Compound & System & Functional & Remark & Second-lowest minority-spin Mn d conduction-band level, mean energy above the VBM [eV] & Minimum of the second-lowest minority-spin Mn d-derived conduction-band level relative to the valence band maximum [eV] & Upper edge of the second-lowest spin-minority Mn d level lying in the CB, above E$_{VBM}$ [eV] & Occupation of the second-lowest minority-spin Mn d level in the CB [%] & Mn projection of the second-lowest Mn d level in the minority-spin conduction band [%] \\
\hline
SnO$_2$ (P42/mnm) heavily doped with Mn to 1.1×10²¹ cm⁻³ (4.17% substitution of Sn) & without spin-orbit coupling, periodic arrangement of neutral dopant atoms, undoped bulk r2SCAN cell dimensions & TASK on r2SCAN geometries & not checked against measurements & 4.62 & 4.25 & 5.04 & 0.0 & 63 \\